| crystal | space group | system | functional | mean in-plane stress, positive in tension [GPa] |
|---|---|---|---|---|
| GeSi5N8 | Pm | +2.4% biaxial strain in the (010) plane | DFT-LDA | 12.37 |